| Crystal | Symmetry | Case | Method | Remark | Result |
|---|---|---|---|---|---|
| bare Ru(0001) | - | band of the skeletal bend at B bonded to two F and Ru (mixed with the Ru-F stretch of F bonded to B and Ru; the higher in wavenumber of 2 such; one mode per cell) at the reacting site before the step F* + BF2* → BF3 (earlier: BF3 dissociates at its bond to F), 1.0 nm² cell | r²SCAN+rVV10 | - | share of the named motion in the band 43 % |
| SiClF<sub>3</sub>* → SiF<sub>3</sub>* + Cl* on F-precovered, Si-terminated tetragonal WSi<sub>2</sub>(112) (9.6 F/nm²) | - | slab cell with a surface area of 1.24 nm² | harmonic transition-state theory on rev-vdW-DF2 | this method missed its lab check on clean surfaces' barriers; the barrier may be too high, as the path starts above the reactants' lowest state; the surface itself rearranges; the layer rearranges into a higher form than its reference, and a lower one may exist; may include a further rebuilding of the surface | log10 of the reaction probability per collision from the gas (300 °C, if the layer doesn't block it) -21.0 |
| reaction Si<sub>3</sub>H<sub>8</sub>* + F* → SiH<sub>3</sub>SiH<sub>2</sub>SiH<sub>2</sub>* + HF* on Si-terminated tetragonal MoSi<sub>2</sub>(112) precovered with 14.5 F per nm² | - | slab cell with a surface area of 1.24 nm² | r²SCAN+rVV10//rev-vdW-DF2 | the same calculation in rev-vdW-DF2 missed its lab check on clean surfaces' barriers; the layer has a lower arrangement that the search missed; the barrier may be far too high, as the path may not begin at the reactant's lowest pose; the surface itself rearranges; the layer rearranges into a higher form than its reference, and a lower one may exist; may include a further rebuilding of the surface | energy of the transition state less that on the clean surface, both relative to the gas 2.02 eV |
| cubic Y2O3 | Ia-3 | Al on Y's site next to interstitial O, charge -2, on the Y site with 6 O at 2.25 to 2.33 Å, atom: Y with 7 O at 2.22 to 2.52 Å, 2.2 Å from the defect | HSE06 ΔSCF on r²SCAN geometries | such values missed their lab check, which had only other elements | core-level Y 3d binding-energy shift (relative to the same site in the perfect crystal) -0.50 eV; core-level Y 3d binding-energy shift (relative to the mean over Y's sites in the perfect crystal) -0.53 eV |
| amorphous Si2N2O with 1.7 NH2, 3.4 OH and 3.4 NH per nm² | - | O atom (bonded to C, and to Si of the surface) of intact adsorbed hexafluoroacetylacetone (enol), coverage 0.85 per nm² | PBEsol ΔSCF on r²SCAN+rVV10 geometries | its lab check passed, but had no case like this; one small patch, and a learned potential made the glass; the surface is metastable, as it has a lower form; at best metastable, as a reacted form is lower | core-level O 1s binding energy (from the vacuum level of the adsorbate-free surface, calibrated to one measured line) 537.25 eV; core-level O 1s binding-energy shift (relative to the substrate's own line) 0.91 eV |
| initially bare Ge(100), with buckled dimers (p(2×2)), then modified (added O: 0.8 per nm²) | - | recoil ejection of Ge from the surface, kick along the outward normal to the Ge atom, which has 2 Ge-Ge and 1 Ge-O bonds to the surface and lies 0.07 Å below the highest atom, 1.28 nm² cell at 0 K, one trajectory after a recoil of 6.258 eV, the departing fragment being the kicked atoms with any ligands that hung on them, less any that have broken away | r²SCAN molecular dynamics | - | rise of the departing fragment (at 163.88 fs) 3.52 Å; rise of the departing fragment (at 208.88 fs) 4.03 Å |
| (Na, F) co-substituted perovskite CaTiO<sub>3</sub> (1 Na on Ca sites and 1 F on O sites per 8 formula units) | - | unstressed, most stable arrangement identified, Pm space group, pseudo-cubic notation with a ≤ b ≤ c | r²SCAN+rVV10 | not checked against measurements; the perovskite cell's tilts and polarity may come from its cation order; includes local shifts around the defects | mean polar displacement of Ti along a 0.025 Å; mean polar displacement of Ti along b 0.000 Å; mean polar displacement of Ti along c 0.088 Å |
| 2H-WS<sub>2</sub> (space group P63/mmc) with F replacing 2.08% of the S atoms (7.7×10²⁰ cm⁻³) | - | bulk layered material, dopants in the neutral charge state, periodically repeated, pristine-host r2SCAN+rVV10 cell, Cs (m) point symmetry at the dopant site, without SOC | TASK on r²SCAN+rVV10 geometries | not checked against measurements; another form is close in energy, and other methods may prefer it | energy of the conduction valley at 0.25 of the way from K to H relative to the band edge (undoped host) 0.023 eV; change on doping in the energy of the conduction valley at 0.25 of the way from K to H relative to the band edge -0.016 eV |
| c(4×4)β reconstruction of clean GaAs(001) | - | reaction Sb(CH3)3(g) → Sb(CH3)2* + CH3* (dissociative adsorption) at the two atoms of one dimer (bare As and bare As), middle dimer of the dimer group, 1.28 nm² slab cell | RPBE//r²SCAN+rVV10 | r2SCAN+rVV10 missed its lab check on barriers; one fragment hasn't reached its own site | activation barrier (from the adsorbed state) 2.40 eV; transition-state energy (relative to the separated reactants) 2.57 eV; overall barrier (largest rise from any state to a later one) 2.57 eV |
| single-layer AlGaS<sub>2</sub>Se with the α-In<sub>2</sub>Se<sub>3</sub> structure, layer sequence S–Al–Se–Ga–S from the bottom | - | reversed form, fourfold metal above, in the cell of the polar form with fourfold metal below | r²SCAN+rVV10 | not checked against measurements | Al-S distance (Al with 6 neighbors) 2.36 Å; Al-Se distance (Al with 6 neighbors) 2.64 Å; Ga-Se distance (Ga with 4 neighbors) 2.32 Å; Ga-S distance (Ga with 4 neighbors) 2.34 Å |
| Sr,W co-doped antipolar orthorhombic Pbca HfO<sub>2</sub> with 3.12% Sr and 3.12% W on the cation sites | - | fully relaxed, single Hf<sub>30</sub>SrWO<sub>64</sub> SQS | r²SCAN+rVV10 | - | volume per cation site 33.10 Å³ |
| (100)-oriented Si<sub>0.5</sub>Ge<sub>0.5</sub> with a bare surface (tilted dimers, p(2×2) superstructure) | - | Hf atom (bonded to 4 Cl, and to 2 Ge of the surface) of intact adsorbed HfCl4, adsorbed at an areal density of 0.82/nm² | r²SCAN ΔSCF on r²SCAN+rVV10 geometries | not checked against measurements; one random arrangement of the alloy; less sure for a transition metal in a compound | initial-state part of the Hf 4f7/2 shift (relative to Hf bonded to 4 Cl in gaseous HfCl4) 0.31 eV |